DFT results

Sc4SnC2Se (P-6m2), neutral Sc vacancy (site 1 of 2), 32-atom cell, from the pure elements; PET-MAD-S 1.6 (machine-learned potential); formation energy E_f: 5.83 eV
Al2V5 (C2/m, no. 12), (100) surface plane, 13.7 Å thick layer; OFR2; DOS near E_F (about ±0.2 eV): 1.020 states/eV per atom
Ni2AgSb4 (C2/m); GGA-PBEsol; lattice parameter along the a axis: 7.029 Å; cell parameter along the b axis: 4.051 Å; c: 10.56 Å; density: 8.062 g/cm³; mean distance to the closest neighbouring atom: 2.602 Å; mean interatomic distance between nickel and its 8 nearest neighbouring atoms: 2.741 Å
W2S3Te, vanadium replacing W (next to 5 S and 1 Te) in a sheet, 1/12 substitution; r²SCAN (remark: doubtful); ionisation energy: 5.84 eV
Cr (Pm-3n), Si substituting for Cr (14-fold site), 1 in 32; HSE06; substitution energy E_sub: -0.75 eV
TiZrSb2 (P21, no. 4), neutral Ti self-interstitial (Ti_i), 32-atom supercell, elemental reference states; HSE06 (remark: doubtful: it includes the strain energy of another functional's geometry); formation energy E_f: 2.71 eV
Ca3La6B2CSn3 (C2/m, no. 12); r²SCAN; enthalpy of formation: -0.47 eV/atom
TiNb2HfO8 (Imm2, no. 44); GGA-PBEsol; DOS near E_F (about ±0.4 eV): 0.558 states/eV per atom
Ti3V (Cmcm); GGA-PBEsol; enthalpy of formation: 0.06 eV/atom
CuMoTiHf (P4mm, no. 99); GGA-PBEsol; DOS near E_F (about ±0.4 eV): 0.898 states/eV per atom
Zr2O, (010) slab, about 8 Å thick, with hafnium in place of the outermost zirconium; GGA-PBEsol; theoretical bandgap: 0.00 eV
InIr2Nb2 (P4/mbm, no. 127), (101) surface plane, 9.6 Å thick layer; HSE06 (remark: doubtful: it includes the strain energy of another functional's geometry); γ_surf: 2.32 J m⁻²
AlZn2Rh3 (Cmmm, no. 65), neutral vacancy on the Al sublattice (V_Al), supercell of 36 atoms; HSE06; DOS near E_F (about ±0.4 eV): 0.340 states/eV per atom
WTaS4 (Pmmn, no. 59), two-dimensional crystal, 1 layer thick; rev-vdW-DF2 (remark: doubtful: it includes the strain energy of another functional's geometry); enthalpy of formation: -1.02 eV/atom
Pd5NiTi2 (I4/mmm, no. 139); EAM (force field); modulus of rigidity (Hill average): 37.76 GPa; E_VRH: 103.9 GPa; highest Gamma-point phonon wavenumber of the calculated cell: 270.2 cm⁻¹; energy relative to the composition-weighted average of TiPd3 and TiNi3 in their Pm-3m forms: 20.80 meV per atom; Poisson's ratio ν_H in the Hill approximation: 0.376; polycrystalline longitudinal sound velocity: 4.511 km/s
Zr2ScN3 (P-3m1, no. 164), (10-10) surface plane, 5.5 Å thick layer; GGA-PBEsol; vacuum work function: 3.92 eV
Ni4BaO8 (R-3m, no. 166), Co replacing Ni (Co_Ni) (site 1 of 2), 25% Co-doped; HSE12s; total spin moment per cell: 1 μ_B; largest on-site spin moment: 0.915 μ_B
GaPdMg, (10-10) slab, film thickness ~8 Å, plane indexed on the ordered lattice, Al replacing the outermost Ga atoms; MS0; vacuum work function: 4.26 eV
BaMgBiH (P3m1); LDA; theoretical bandgap: 1.28 eV
potassium manganese trichloride (KMnCl3) (I4/mcm, no. 140); r²SCAN; largest on-site spin moment: 4.441 μ_B; vs experiment: KMnCl3 (orthorhombic, Pnma): ordered moment = 3.78 μB (for Mn, 1.4 K)
Ga3Y (Pm-3m, no. 221), neutral vacancy on the Ga sublattice (V_Ga), 32-atom supercell, Y-rich conditions; r²SCAN; formation energy E_f: 0.25 eV
ScIn2AlO6 (C2/m), N substituting for O (3-fold site), 1 in 24; MACE-MPA-0 (machine-learned potential); substitution energy E_sub: 4.60 eV
Au3GaSn (P21/m); HSE06; DOS near E_F (about ±0.2 eV): 0.301 states/eV per atom
LaYPS (R3m), neutral Y interstitial, 52-atom cell; GGA-PBEsol; DOS near E_F (about ±0.4 eV): 0.386 states/eV per atom